Calculated properties

manganese dioxide (space group Pnnm), under biaxial strain of +1.5% in the (001) plane
functional: PBEsol
maximum first-shell bond length around manganese: 1.902 Å
lattice strain Δd/d$_0$ of the (001) planes: -1.030 %